Compound & Case & Functional & Remark & Energy referenced to hydrogen adsorbed on the surface [eV] \\
\hline
interstitial hydrogen just below the silicon-terminated (111) surface of CoSi2 & most favorable subsurface site in the top 2.58 Å for the most weakly adsorbed atom at a coverage of 10.1 H atoms per nm² (5 per supercell), the rest left on the surface & BEEF-vdW on rescaled rev-vdW-DF2 geometries & the same calculation in rev-vdW-DF2 missed its lab check on pure metals; the thin clean slab is slightly more stable with its upper planes slid & 1.38 \\
subsurface interstitial H under the Cu(111) surface & the most weakly bound atom of an adsorbed layer of 9.9 H atoms/nm² (5 per cell), with the others left on the surface, most stable site 2.15 to 4.3 Å deep & rev-vdW-DF2 & this method missed its lab check on pure metals & 0.61 \\